DFT results

formula  case  functional  ⟨S²⟩ value at R = 0.6 Å  ⟨S²⟩ value at R = 0.7 Å  ⟨S²⟩ value at R = 0.8 Å  ⟨S²⟩ value at R = 0.9 Å  ⟨S²⟩ value at R = 1 Å
isolated H⁰–B⁰ atom pair  lowest electronic state found, spin-unrestricted  scalar-relativistic r2SCAN  0.00  0.00  0.00  0.00  0.00